First-principles data

Crystal & Space group & System & Method & Remark & Result \\
\hline
CaIn$_{2}$P$_{2}$ & R$\bar{3}$m & hole carriers & r2SCAN + spin-orbit coupling & The undoped crystal's own electrons and holes change the coefficient by 10 μV/K or more up to 10¹⁸ per cm³ at 900 K, and the second set's often at heavier doping and lower temperature too. Those values hang on the gap, and on giving electrons and holes the same relaxation time. r2SCAN usually makes a gap too narrow. HSE06 gives these bands a gap of 1.13 eV & Seebeck coefficient at 300 K (doping 1e+18 per cm³) 366 μV/K; Seebeck coefficient at 300 K (doping 1e+19 per cm³) 178 μV/K; Seebeck coefficient at 300 K (doping 1e+20 per cm³) 51 μV/K \\
Ba3Ge2B6O16 & P-1 & holes & r2SCAN + spin-orbit coupling & The holes are so heavy that they may hop rather than move in bands, which the calculation assumes & Seebeck coefficient at 300 K (doping 1e+18 per cm³) 722 μV/K; Seebeck coefficient at 300 K (doping 1e+19 per cm³) 524 μV/K; Seebeck coefficient at 300 K (doping 1e+20 per cm³) 326 μV/K; Seebeck coefficient at 300 K (doping 1e+21 per cm³) 133 μV/K \\
thortveitite-type Sc$_{2}$Ge$_{2}$O$_{7}$ & - & hole carriers & r2SCAN + spin-orbit coupling & The holes are so heavy that they may hop rather than move in bands, which the calculation assumes & Seebeck coefficient at 300 K (doping 1e+18 per cm³) 789 μV/K; Seebeck coefficient at 300 K (doping 1e+19 per cm³) 591 μV/K; Seebeck coefficient at 300 K (doping 1e+20 per cm³) 393 μV/K; Seebeck coefficient at 300 K (doping 1e+21 per cm³) 198 μV/K \\
InGeS$_{3}$ & C2/m & hole carriers & HSE06 + spin-orbit coupling & - & Seebeck coefficient at 300 K (doping 1e+18 per cm³) 616 μV/K; Seebeck coefficient at 300 K (doping 1e+19 per cm³) 418 μV/K; Seebeck coefficient at 300 K (doping 1e+20 per cm³) 224 μV/K; Seebeck coefficient at 300 K (doping 1e+21 per cm³) 51 μV/K \\
C$_{8}$H$_{6}$Br$_{2}$HgN$_{4}$ & P2$_{1}$/c & hole carriers & HSE06 + spin-orbit coupling & - & Seebeck coefficient at 300 K (doping 1e+18 per cm³) 567 μV/K; Seebeck coefficient at 300 K (doping 1e+19 per cm³) 370 μV/K; Seebeck coefficient at 300 K (doping 1e+20 per cm³) 185 μV/K; Seebeck coefficient at 300 K (doping 1e+21 per cm³) 59 μV/K \\
MgIn$_{2}$SnO$_{6}$ & R3 & hole carriers & HSE06 + spin-orbit coupling & - & Seebeck coefficient at 300 K (doping 1e+18 per cm³) 753 μV/K; Seebeck coefficient at 300 K (doping 1e+19 per cm³) 554 μV/K; Seebeck coefficient at 300 K (doping 1e+20 per cm³) 357 μV/K; Seebeck coefficient at 300 K (doping 1e+21 per cm³) 165 μV/K \\
SrCrO$_{4}$ & P2$_{1}$/c & hole carriers & r2SCAN + spin-orbit coupling & The holes are so heavy that they may hop rather than move in bands, which the calculation assumes & Seebeck coefficient at 300 K (doping 1e+18 per cm³) 719 μV/K; Seebeck coefficient at 300 K (doping 1e+19 per cm³) 521 μV/K; Seebeck coefficient at 300 K (doping 1e+20 per cm³) 326 μV/K; Seebeck coefficient at 300 K (doping 1e+21 per cm³) 150 μV/K \\
CaYCuTe$_{2}$Se & Cmcm & hole carriers & HSE06 + spin-orbit coupling & - & Seebeck coefficient at 300 K (doping 1e+18 per cm³) 362 μV/K; Seebeck coefficient at 300 K (doping 1e+19 per cm³) 177 μV/K; Seebeck coefficient at 300 K (doping 1e+20 per cm³) 75 μV/K; Seebeck coefficient at 300 K (doping 1e+21 per cm³) 28 μV/K \\
SrCa$_{3}$O$_{4}$ & Pm$\bar{3}$m & electrons in the conduction band & r2SCAN + spin-orbit coupling & - & Seebeck coefficient at 300 K (doping 1e+18 per cm³) -531 μV/K; Seebeck coefficient at 300 K (doping 1e+19 per cm³) -335 μV/K; Seebeck coefficient at 300 K (doping 1e+20 per cm³) -153 μV/K; Seebeck coefficient at 300 K (doping 1e+21 per cm³) -39 μV/K \\
Cs$_{2}$PdAs$_{2}$ & Cmcm & electrons in the conduction band & r2SCAN + spin-orbit coupling & The undoped crystal's own electrons and holes change the coefficient by 10 μV/K or more up to 10¹⁹ per cm³ at 900 K, and the second set's often at heavier doping and lower temperature too. Those values hang on the gap, and on giving electrons and holes the same relaxation time. r2SCAN usually makes a gap too narrow. HSE06 gives these bands a gap of 1.40 eV & Seebeck coefficient at 300 K (doping 1e+18 per cm³) -593 μV/K; Seebeck coefficient at 300 K (doping 1e+19 per cm³) -396 μV/K; Seebeck coefficient at 300 K (doping 1e+20 per cm³) -210 μV/K; Seebeck coefficient at 300 K (doping 1e+21 per cm³) -68 μV/K \\
SrO$_{2}$ & I4/mmm & hole carriers & HSE06 + spin-orbit coupling & - & Seebeck coefficient at 300 K (doping 1e+18 per cm³) 702 μV/K; Seebeck coefficient at 300 K (doping 1e+19 per cm³) 504 μV/K; Seebeck coefficient at 300 K (doping 1e+20 per cm³) 309 μV/K; Seebeck coefficient at 300 K (doping 1e+21 per cm³) 136 μV/K \\
Y$_{4}$N$_{2}$Te$_{2}$S & C2/m & hole carriers & HSE06 + spin-orbit coupling & - & Seebeck coefficient at 300 K (doping 1e+18 per cm³) 476 μV/K; Seebeck coefficient at 300 K (doping 1e+19 per cm³) 284 μV/K; Seebeck coefficient at 300 K (doping 1e+20 per cm³) 114 μV/K; Seebeck coefficient at 300 K (doping 1e+21 per cm³) 35 μV/K \\